Computed values

SnPbTe2 in P4/mmm, No. 123, 1 + 1 superlattice / WC / calculated band gap 0.0 eV
Co3Pt in P4/mmm, No. 123 / HSE (remark: doubtful: it includes the strain energy of another functional's geometry) / energy of formation -0.2 eV per atom